Computed values

r2SCAN gives Mg2Sc2Li in I4/mmm (+3% biaxial strain in the (100) plane, other dimensions held) (remark: doubtful: the average over energy may be far from the value at the Fermi level itself, and can even change the other way) an electronic DOS in a window of about ±0.2 eV centered on the Fermi energy of 0.938 states/eV per atom. PBEsol+SOC predicts that tetragonal Mn5Fe4Rh in P4/mmm has an electronic DOS in a window of about ±0.2 eV centered on the Fermi energy of 1.122 states/eV per atom, a largest atomic spin magnetic moment of 2.623 μB and a maximum absolute local orbital moment of 0.033 μB. PBEsol gives Ni3Sn in P63/mmc (+3% uniaxial strain along [11-20], other dimensions held) an electronic DOS in a window of about ±0.2 eV centered on the Fermi energy of 0.642 states/eV per atom, a strain energy Es of 9.184 meV per atom and a tension-positive uniaxial stress of 7.682 GPa. LDA gives cubic FeSi in Pm-3m ([001] axis strained uniaxially by -1.5%) an electronic DOS in a window of about ±0.2 eV centered on the Fermi energy of 0.377 states/eV per atom, a strain energy Es of 3.228 meV per atom and a tension-positive uniaxial stress of -6.833 GPa. PBEsol gives orthorhombic MnPt3Co2 in Pmm2 (remark: doubtful) an electronic DOS in a window of about ±0.2 eV centered on the Fermi energy of 1.265 states/eV per atom and a near-EF spin polarization of -20.18 %. HSE06 gives Ca2CuO3 in Immm (at 10 GPa) an electronic DOS in a window of about ±0.2 eV centered on the Fermi energy of 0.084 states/eV per atom. PBEsol gives monoclinic Co2Ag2Cu3 in Cm an electronic DOS in a window of about ±0.2 eV centered on the Fermi energy of 0.711 states/eV per atom, a near-EF spin polarization of -55.65 % and a largest atomic spin magnetic moment of 1.635 μB. LDA gives Ni5GaAs in P4/mmm (on the lattice of Ni5MgAs) an electronic DOS in a window of about ±0.2 eV centered on the Fermi energy of 0.253 states/eV per atom. MS1 gives monoclinic Ir3Ag4Cu in P2/m an electronic DOS in a window of about ±0.2 eV centered on the Fermi energy of 1.052 states/eV per atom. MGGAC predicts that hexagonal Hf4ScGaN2 in P-6m2 ([1-100] axis strained uniaxially by +1%) has an electronic DOS in a window of about ±0.2 eV centered on the Fermi energy of 0.416 states/eV per atom. r2SCAN gives rhombohedral SrIn in R-3m (starting from the CuPt-type structure) an electronic DOS in a window of about ±0.2 eV centered on the Fermi energy of 0.876 states/eV per atom, a mean carrier speed at the Fermi energy of 5.229 10⁵ m/s, an elastic constant C11 of 31.28 GPa, an elastic constant C12 of 15.23 GPa, an elastic constant C13 of 18.71 GPa and an elastic constant C33 of 62.18 GPa. r2SCAN gives Sr2Cu3O5 in Immm an electronic DOS in a window of about ±0.2 eV centered on the Fermi energy of 0.391 states/eV per atom.